| Compound | Symmetry | System | Functional | Remark | Result |
|---|---|---|---|---|---|
| gas-phase reaction As(NEt2)3 → AsH(NEt2)2 + EtN=CHMe | - | - | CCSD(T)//PBE0-D3(BJ) | not checked against measurements | reaction enthalpy at 298 K 77.1 kJ mol⁻¹ |
| reaction Ru(C6H6)(tmm)* → Ru(tmm)* + C6H6* on Ru(0001) | - | tmm: trimethylenemethane | harmonic transition-state theory on optB88-vdW//rev-vdW-DF2 | the same calculation in rev-vdW-DF2 missed its lab check on barriers; the path may rise further; only an estimate, as no saddle converged | log10 k_fwd (s⁻¹) at 200 °C 0.2; log10 k_fwd (s⁻¹) at 300 °C 2.2; log10 k_fwd (s⁻¹) at 400 °C 3.6; log10 of the site-normalized backward rate constant in s⁻¹ at unit coverages, 300 °C -21.1; reactive sticking coefficient at 300 °C (log10) -0.3 |
| wurtzite CoO(0001) with 5.7 bridging OH per nm² (a model of cobalt's native oxide) | - | tetrakis(dimethylamido)hafnium adsorbed on a full inhibitor layer of butanethiol (bound by BuSH + OH* → C4H9S* + H2O; 5.7 per nm²), less one molecule per cell,, 1.40 nm² cell | r2SCAN+rVV10 | - | nearest-neighbor distance from the molecule's Hf to inhibitor H 3.41 Å; Hf height of the precursor above the pristine layer's top heavy atom 3.3 Å; net QTAIM (Bader) charge of the adsorbed species 0.02 e |
| amorphous multicomponent oxide with In, Ga and Zn cations in a mole ratio of 2:1:2 | - | In atom (bonded to 5 O; 2.86 Å from the defect) at interstitial H (charge -1; as a hydroxyl; nearest metals In at 2.6 Å, Zn at 2.7 Å, In at 2.7 Å, In at 2.7 Å and In at 2.8 Å) | HSE06 on r2SCAN geometries | such values missed their lab check, which had only other elements; a learned potential made the glass; it may ionize in a larger cell; metals trap two of the electrons, and in HSE06 such forms are almost never as stable as charge +1; includes a lasting rearrangement of the glass | ¹¹⁵In C_Q 318 MHz |
| TiN(111) ending in a complete oxygen layer at the would-be nitrogen sites, with every third O atom bonded to H | - | reaction O-H* + HfCl4 → O-HfCl3* + HCl, A = 0.93 nm², P = 10 Pa | transition-state theory on optB88-vdW//r2SCAN+rVV10 | r2SCAN+rVV10 missed its lab check on sticking probabilities; a higher saddle may lie on the way; other bonds change too | log10 of the back-reaction rate constant in s⁻¹ at 250 °C 6.1; log10 of the reactive sticking probability at 250 °C 0.0 |
| wurtzite cadmium sulfide | P6_3mc | Co substituting for Cd (CoCd) | DD-RSH-CAM | this method missed its lab check | only stable charge state 0.00 e |
| bare Cu(111) versus amorphous TiO2 with 4.1 OH per nm² | - | initial uptake of HfCl4 with no inhibitor, precursor at 10 Pa | transition-state theory on optB88-vdW//r2SCAN+rVV10 (no better than guessing on published processes) | r2SCAN+rVV10 missed its lab check on sticking probabilities; first steps on ideal surfaces, not a film's selectivity; one patch of a glass that a learned potential made; the limits are for a further step that takes 1 s or no time; this approach missed its lab check on selectivity; uptake on TiO2 may be too high | lower bound on log10 of the ratio of uptake rates, Cu(111) to TiO2, at 150 °C -8.1; lower bound on log10 of the ratio of uptake rates, Cu(111) to TiO2, at 250 °C -9.6; lower bound on log10 of the ratio of uptake rates, Cu(111) to TiO2, at 350 °C -10.6; maximum log10 ratio of uptake rates, Cu(111) over TiO2, at 150 °C (upper bound) 0.0; maximum log10 ratio of uptake rates, Cu(111) over TiO2, at 250 °C (upper bound) 0.0; maximum log10 ratio of uptake rates, Cu(111) over TiO2, at 350 °C (upper bound) 0.0 |
| diamond-cubic Ge | Fd-3m | Mn migration by the interstitial mechanism, path: the lowest for long-range travel, charge +2 | DFT-PBEsol | the same calculation in r2SCAN missed its lab check | migration volume (positive if pressure raises the barrier) 5.4 Å3; slope of migration energy vs. tensile biaxial strain in the (001) plane -27 meV/%; (∂Em/∂ε)_min over orientations, uniaxial stress along [110], tension positive -18 meV/%; (∂Em/∂ε)_max over orientations, uniaxial stress along [110], tension positive -8 meV/% |
| Ir_6 cluster on the clean IrO2(110) surface | - | adsorption only, no surface reaction | RPBE | the same calculation in r2SCAN+rVV10 missed its lab check; may include a change of the surface itself; the thin slab distorts | energy of the heaped or upright form less the flat-lying form 0.00 eV |
| amorphous multicomponent oxide with In, Ga and Zn cations in a mole ratio of 2:1:1 | - | O atom (of a hydroxyl; neighbours Zn at 2.06 Å (which has 5 O), Ga at 2.08 Å (5 O), In at 2.12 Å (6 O); H at 0.997 Å; 1.0 Å from the defect) at interstitial H (charge +1; as a hydroxyl; nearest metals Zn at 2.5 Å, Ga at 2.5 Å, In at 2.6 Å, Ga at 2.7 Å and In at 2.8 Å) | LAK with a full core hole on r2SCAN geometries | such values missed their lab check; a learned potential made the glass | shift in the O K-edge absorption threshold with respect to the same atom without the defect 2.18 eV; ΔE_centroid (O K-edge XAS, relative to the same atom without the defect) 0.87 eV |
| Si DB with three C nearest neighbours near the interface of SiO2/4H-SiC, polar faces | - | 0.8 Å into the 4H-SiC from interface 1, the Si face, (0001), of 4H-SiC against SiO2, total charge 0, reaction: Si-H + NH3 → Si-NH2 + H2 | HISS | one path at one site in one model; the bonds that change differ from those named; not checked against measurements | ΔE = E_final − E_initial 0.23 eV |
| thermal RhSi ALD (first pulse: [RhCl(PF3)2]2, second pulse: SiH3CH3, substrate: Si-terminated RhSi(011), prototype: MnP, axes: b < a < c) | - | doses: 10 Pa for 2 s then 100 Pa for 10 s, with 5 s purges | a mean-field microkinetic model on RPBE//rev-vdW-DF2 (worse than guessing on published processes) | this model missed its lab check; growth from the precursor alone may be false; some by-products' volatility is assumed; saturation is unsure, as dense layers rebuild the surface; no growth of RhSi, with solid C favoured; that may be false, as this functional puts deposition too far uphill | net growth per cycle (GPC) of Rh at 100 °C 0.00 atoms/nm²; net growth per cycle (GPC) of Si at 100 °C 0.00 atoms/nm² |